DFT results

According to HSE, rhombohedral Cs$_{3}$Al$_{2}$GaBi$_{3}$H$_{3}$ [R3] has an effective mass of electrons of 0.06 m0.
According to BEEF-vdW, a Pt substitutional on Pd (PtPd) (11-fold site) in tetragonal Pd$_{5}$AuAs [P4/mmm] (1 in 20) has a density of states within about 0.4 eV of the Fermi energy of 0.530 states/eV per atom.
At the r²SCAN-L level, tetragonal Ca$_{3}$PClBr$_{2}$ [P4/mmm] shows a volume per atom of 27 Å³/atom.
At the HSE level, PbN₃Br [Pnma] shows a calculated energy band gap of 3.7 eV.
According to r²SCAN, In6AlP6As [R3m] has an a of 4.151 Å and a cell parameter along the c axis of 71.30 Å.
According to LDA, cubic TiMnRuSn [F-43m] has a magnetization M of 0.2 μB per atom.
According to r²SCAN+D3(BJ), a Sb substitutional on Ti (SbTi) in orthorhombic TiGe$_{3}$O$_{8}$ [Pmmm] (1 in 4) has a net spin magnetic moment per cell of 1 Bohr magnetons and a maximum site-projected spin moment of 0.355 Bohr magnetons.
At the WC level, the (11-20) face of rhombohedral Co$_{4}$NiCu$_{2}$ [R3m] (3.7 Å film) shows a magnetization M of 1.2 μB per atom.